Calculated properties

compound & symmetry & case & method & remark & electron affinity (EA) [eV] \\
\hline
ordered AlP$_{0.5}$Sb$_{0.5}$ & R3m, rhombohedral & (11-20)-oriented surface, 8.2 Å thick & GGA-PBEsol & - & 4.3 \\
B$_{2}$NP & R3m, rhombohedral & (11-20)-oriented surface, 7.3 Å thick & HSE & - & 4.4 \\
In$_{3}$PAs$_{2}$ & Imm2, orthorhombic & (1 0 0)-oriented surface, 8.5 Å thick & GGA-PBE & - & 4.0 \\
Sb4Se3Te3 & Pm & sheet, 2 layers & LDA & - & 4.5 \\
AgNa$_{4}$Cl$_{5}$ & Immm, orthorhombic & (1 0 0)-oriented surface, 8.0 Å thick & PBE+D3 & - & 3.1 \\
3R-MoSSe & R3m & sheet, 1 layer & SCAN & doubtful & 3.7 \\
ordered PbS$_{0.5}$Te$_{0.5}$ & P3m1, trigonal & (11-20)-oriented surface, 6.5 Å thick & GGA-PBE & - & 4.1 \\
GaTeCl & Pnnm & sheet, 1 layer & PBEsol+D3(BJ) & - & 3.9 \\